Computed values

Task: estimate the ωB97M-V/C-PCM//B3LYP-D4 result for the aqueous cleavage of the Ge-O bond of GeH2(SiH3)-OH (a cluster model of SiGe) by OH⁻ (3 additional explicit water molecules, 1 M etchant, associative mechanism) (remark: this method missed its lab check).
Answer: Gibbs energy of activation at 25 °C taken as the largest increase from the reactants or any preceding minimum 35.6 kJ/mol and decadic logarithm of the Eyring–Polanyi rate per bond in s⁻¹ at 25 °C with etchant at 1 mol dm⁻³ 6.6

Task: estimate the LC-ωPBE-D3(BJ)/SMD//B3LYP-D4 result for Ge(OH)3-F + H3O⁺(aq) (acid hydrolysis, Ge–F cleavage) (3 additional explicit water molecules, 1 M etchant, associative mechanism) (remark: this method missed its lab check; probably too high, as the hydronium must stay beside the bond).
Answer: Gibbs energy of activation at 25 °C taken as the largest increase from the reactants or any preceding minimum 72.6 kJ/mol and decadic logarithm of the Eyring–Polanyi rate per bond in s⁻¹ at 25 °C with etchant at 1 mol dm⁻³ 0.1

Q: What does r²SCAN+rVV10 give for Cl on Se's site beside Cl on Se's site in the same plane in free-standing monolayer 2H-WSe2 (remark: such values missed their lab check)?
A: The E(0/-1) - E_VBM is 1.63 eV, the E_CBM - E(0/-1) is 0.08 eV and the ε(0/-1) − E_vac is -3.72 eV.

Q: What does PBE0-D3(BJ)//ωB97X-D3(BJ) give for the dissociative attachment process e + MoF5(OH) → F + MoF4(OH)⁻ in the gas phase (remark: not checked against measurements)?
A: The thermochemical reaction threshold ΔE(0 K) is 0.56 eV.